{"compound": "c-Si", "system": "Au_{Si}–Mn_{i} complex, charge -1, spin 5/2, about C3v symmetry, nucleus: Si with 4 Si at 2.36 to 2.44 Å and 1 Mn at 2.73 Å, 2.73 Å from the atom with the most spin, mean of 3 alike", "method": "PBEsol on HSE06 geometries", "remark": "not a gapped ground state in this method; sensitive to the k-mesh", "net spin within the atom's Voronoi cell [electrons]": 0.045}
{"compound": "diamond-cubic Ge", "space_group": "Fd-3m", "system": "V_{Ge}–F_{i} complex, at the measured lattice, charge 0, spin 1/2, about Cs symmetry, nucleus: F with 1 Ge at 1.81 Å, part of the defect, 2.8 Å from the atom with the most spin", "method": "HSE06", "remark": "sensitive to the k-mesh", "net spin within the atom's Voronoi cell [electrons]": 0.041, "net s-electron spin within the atom's projector augmented-wave sphere [electrons]": 0.001, "p-orbital spin population in the atom's PAW sphere [electrons]": 0.015}
{"compound": "BN", "space_group": "F-43m", "system": "Si_{B}, charge 0, spin 1/2, about C3v symmetry, nucleus: Si with 4 N at 1.68 to 1.69 Å, part of the defect and with the most spin", "method": "PBEsol on HSE06 geometries", "remark": "this charge is never the stable one; the cell is far too small for this state", "net spin within the atom's Voronoi cell [electrons]": 0.037}
{"compound": "zinc-blende SiGe", "space_group": "F-43m", "system": "interstitial vanadium (V, which isn't a vacancy), an ordered alloy, charge +2, spin 3/2, about Td symmetry, nucleus: Ge with 4 Si at 2.40 to 2.46 Å and 1 V at 2.82 Å, 2.82 Å from the atom with the most spin, mean of 6 alike", "method": "PBEsol on HSE06 geometries", "net spin within the atom's Voronoi cell [electrons]": 0.067}